According to PBE+D3(BJ), a freestanding sheet of HfSbCl [P3m1] (2 layers) has a cleavage energy of 0.43 J/m2.
According to LDA, a freestanding sheet of 2H-molybdenum(IV) telluride (3 layers) has a cleavage energy of 0.25 J/m2.